Al3Cu3Ag in R3m was studied in HSE06, where its mean density of states in a window of roughly ±0.2 eV centred on E_F equals 0.222 states/eV per atom.
The (100) surface of Sn4PSe3 in I4/mmm (11.6 Å film) was studied in HSE06, where its mean density of states in a window of roughly ±0.2 eV centred on E_F equals 0.298 states/eV per atom.
A (100)-oriented surface of IrCuLaGe2 in I-4m2 (6.3 Å slab) was studied in BEEF-vdW, where its mean density of states in a window of roughly ±0.2 eV centred on E_F equals 0.540 states/eV per atom.
A (110)-oriented surface of Cu4Pd5W in P4/mmm (7.9 Å slab) was studied in r2SCAN, where its mean density of states in a window of roughly ±0.2 eV centred on E_F equals 0.662 states/eV per atom.
The (001) surface of Ta3WMo8 in Immm (9.5 Å film) was studied in r2SCAN, where its mean density of states in a window of roughly ±0.2 eV centred on E_F equals 0.818 states/eV per atom.
Within r2SCAN, a (010)-oriented surface of Ti6C5O in C2/m (4.5 Å slab) is found to have a mean density of states in a window of roughly ±0.2 eV centred on E_F of 0.460 states/eV per atom.
Within HSE06, a (110)-oriented surface of AgY2Mg in P4/mmm (5.2 Å slab) is found to have a mean density of states in a window of roughly ±0.2 eV centred on E_F of 0.937 states/eV per atom.
A (100)-oriented surface of Pt2MnZr in I4/mmm (6.0 Å slab) was studied in HSE06, where its mean density of states in a window of roughly ±0.2 eV centred on E_F equals 0.516 states/eV per atom, its near-E_F spin polarization equals -9.60 % and its maximum site-projected spin moment equals 4.722 Bohr magnetons.